DFT results

1. GeH(OH)2-SiH3 + H2O2 reaction in water (Ge–Si bond oxidation, cluster model of SiGe), 3 further explicit waters, etchant at 1 mol/L, an alternative to the lowest path found, multistep oxidation: ωB97M-V/C-PCM//B3LYP-D4 (remark: this method missed its lab check; ωB97M-V's barriers for Ge and SiGe are far above those from measured etch rates) ΔG‡ at 25 °C (maximum rise in G from the reactants or any prior minimum) 76.5 kJ mol⁻¹
2. aqueous cleavage of the Si-O bond of Si(OH)3-OB(OH)3⁻ (a cluster model of borosilicate glass) by HF with H3PO4, 3 further explicit waters, etchant at 1 mol/L, its parts already together, an alternative to the lowest path found, associative path: ωB97M-V/SMD//B3LYP-D4 (remark: this method missed its lab check) ΔG‡ at 25 °C (maximum rise in G from the reactants or any prior minimum) 55.0 kJ mol⁻¹